Calculated properties

ωB97X-D3(BJ) run on the gas-phase ligand exchange Pt(CH2CHCH2)2 + BH3 → PtH(CH2CHCH2) + BH2CH2CHCH2 finished: distance between the newly bonded Pt and H atoms in the first product = 1.61 Å, BO_Mayer(Pt–H) of the new bond in product 1 = 0.93, Hirshfeld partial charge on the Pt atom of the first product = 0.15 e, B-C bond length in the second product (bond formed by the reaction) = 1.57 Å, Mayer bond order (MBO) of the newly formed B–C bond in the second product = 1.07, charge on the boron centre in the second product by Hirshfeld partitioning = 0.10 e